Computed values

Task: estimate the r²SCAN+rVV10//rev-vdW-DF2 result for Hf(CH3)2Cp2 adsorbed on Hf/N-terminated HfN(100) (remark: the same calculation in rev-vdW-DF2 missed its lab check on binding energies; the program warned about an electronic state).
Answer: ΔG_ads (harmonic approximation, 200 °C, 10 Pa) 0.02 eV, ΔG_ads (harmonic approximation, 300 °C, 10 Pa) 0.29 eV and ΔG_ads (harmonic approximation, 400 °C, 10 Pa) 0.56 eV